formula & symmetry & case & method & remark & result \\
\hline
YCrO$_3$ & Pnma, no. 62 & biaxial ε$_∥$ = +1%, (100) plane & revTPSS & not the ground state; doubtful & average electron effective mass 1.89 m_0 \\
LiGdO2 & Pnma & - & PBE+U & - & cell volume per atom 13.2 Å^3/atom \\